Calculated properties

Formula & Functional & Remark & Result \\
\hline
asymmetric tilt boundary between ($\bar{9}$ 16 $\bar{7}$) and ($\bar{1}$ 1 0) planes of two fcc Cu grains rotated by 25.9° about [111] & r2SCAN + Landauer transport & this method missed its lab check; a form of nearly equal energy has another resistance & specific resistance (resistance × area) 0.174 fΩ m²; mean electron reflection probability for incidence from the ($\bar{9}$ 16 $\bar{7}$) grain 15.0 %; mean electron reflection probability for incidence from the ($\bar{1}$ 1 0) grain 18.4 %; area-normalized Landauer conductance 0.9587 ×10¹⁵ S/m² \\
Σ65 (970)[001] symmetric tilt grain boundary in bcc W & PBEsol + Landauer transport & the same calculation in r2SCAN missed its lab check & specific resistance (resistance × area) 0.884 fΩ m²; mean electron reflection probability 44.2 %; area-normalized Landauer conductance 0.5004 ×10¹⁵ S/m² \\
Σ11 (332)[1-10] symmetric tilt grain boundary in rock-salt TaC & PBEsol+SOC + Landauer transport & the same calculation in r2SCAN missed its lab check on pure metals' clean boundaries; a lower structure may exist & specific resistance (resistance × area) 1.85 fΩ m²; mean electron reflection probability 67.6 %; area-normalized Landauer conductance 0.3646 ×10¹⁵ S/m² \\
(223) symmetrical tilt boundary (Σ = 17, [1$\bar{1}$0] axis) in f.c.c. Au & PBEsol + Landauer transport & the same calculation in r2SCAN missed its lab check & specific resistance (resistance × area) 0.219 fΩ m²; mean electron reflection probability 15.7 %; area-normalized Landauer conductance 0.7168 ×10¹⁵ S/m² \\